| Crystal | Space group | Theory | Remark | Result |
|---|---|---|---|---|
| Ge1 Hf2 O6 | C2, No. 5 | PW91 | doubtful | orientationally averaged effective hole mass (harmonic average) 4.118 mₑ |
| Ba1 Hf2 O6 Sr1 | Cmmm, No. 65 | PBEsol+U | - | orientationally averaged effective hole mass (harmonic average) 1.245 mₑ; Voigt–Reuss–Hill shear modulus 100.4 GPa; Hill Young's modulus EH 249.5 GPa; highest Γ-point phonon frequency of the simulation cell 787.8 1/cm; Voigt-Reuss-Hill Poisson ratio ν_VRH 0.243; aggregate compressional wave velocity VP 6.066 km/s |